Computed values

According to HSE06+D3, C2H6Zn (space group P21/c) has a crystallographic density D<sub>x</sub> of 1.762 g cm⁻³, an average nearest-neighbor distance ⟨d<sub>NN</sub>⟩ of 1.187 Å, a b lattice parameter of 7.167 Å, a conventional unit-cell parameter β of 121.1 deg and an average nearest-neighbor distance at the 2-coordinate Zn site of 1.938 Å.
At the rVV10 level, SnPbAs2 (space group R3m) shows a crystallographic density D<sub>x</sub> of 7.268 g cm⁻³, an average nearest-neighbor distance ⟨d<sub>NN</sub>⟩ of 2.944 Å, a lattice parameter along the a axis of 4.104 Å, a cell length c of 22.36 Å and an average nearest-neighbor distance at the 3-coordinate Pb site of 3.010 Å.
According to r2SCAN+D3(BJ), C<sub>22</sub>H<sub>12</sub>Se<sub>4</sub> (space group No. 2) has a crystallographic density D<sub>x</sub> of 2.265 g cm⁻³, an average nearest-neighbor distance ⟨d<sub>NN</sub>⟩ of 1.248 Å, a lattice parameter along the a axis of 6.011 Å, a b lattice parameter of 8.029 Å, a cell length c of 18.20 Å and an average nearest-neighbor distance at the 2-coordinate Se site of 1.894 Å.
At the DFT (r2SCAN) level, Ta4Nb3 (space group I4/mmm) shows a crystallographic density D<sub>x</sub> of 13.16 g cm⁻³, an average nearest-neighbor distance ⟨d<sub>NN</sub>⟩ of 2.860 Å, a lattice parameter along the a axis of 3.308 Å, a cell length c of 23.11 Å and an average nearest-neighbor distance at the 8-coordinate Nb site of 2.861 Å.
At the DFT (r2SCAN) level, AgCu<sub>2</sub>HfSe<sub>4</sub> (space group No. 121) shows a crystallographic density D<sub>x</sub> of 6.345 g cm⁻³, an average nearest-neighbor distance ⟨d<sub>NN</sub>⟩ of 2.457 Å, a lattice parameter along the a axis of 5.718 Å, a cell length c of 11.68 Å and an average nearest-neighbor distance at the 4-coordinate Hf site of 2.523 Å.
At the DFT (PBEsol) level, Al<sub>2</sub>NO (space group No. 166) shows a crystallographic density D<sub>x</sub> of 3.653 g cm⁻³, an average nearest-neighbor distance ⟨d<sub>NN</sub>⟩ of 2.106 Å, a lattice parameter along the a axis of 2.992 Å, a cell length c of 14.77 Å and an average nearest-neighbor distance at the 6-coordinate Al site of 2.121 Å.
According to DFT (PBEsol), CdPbTe<sub>2</sub> (space group No. 123) has a crystallographic density D<sub>x</sub> of 7.892 g cm⁻³, an average nearest-neighbor distance ⟨d<sub>NN</sub>⟩ of 3.108 Å, a lattice parameter along the a axis of 4.411 Å, a cell length c of 6.216 Å and an average nearest-neighbor distance at the 6-coordinate Cd site of 3.115 Å.
At the DFT (r2SCAN) level, OSbSe (space group No. 139) shows a crystallographic density D<sub>x</sub> of 6.241 g cm⁻³, an average nearest-neighbor distance ⟨d<sub>NN</sub>⟩ of 2.308 Å, a lattice parameter along the a axis of 3.880 Å, a cell length c of 15.32 Å and an average nearest-neighbor distance at the 4-coordinate Sb site of 2.292 Å.